DFT-PBEsol run on YI3O9 (P21/c) finished: average nearest-neighbor distance at the 9-coordinate Y site = 2.447 Å